First-principles data

HSE06 ΔSCF on r2SCAN+rVV10 geometries predicts that a surface Zn atom (bonded to H and 3 O; 1.1 Å below the adsorbate-free surface's top heavy atom) beside reacted SiH3(NiPr2) (split into C6H16NSi (on O) and H (on Zn)) on hydroxylated wurtzite ZnO(0001) surface with 5.6 OH per nm² in bridge sites (adsorbed at a surface density of 0.92 × 10¹⁴ per cm²) (remark: its lab check passed, but had no case like this; the slab has an unscreened polarization field; the slab's own field lowers the top's lines by roughly 0.2 eV against the substrate's; other products may be lower) has a Zn 2p3/2 binding energy shift relative to the substrate peak of -0.03 eV.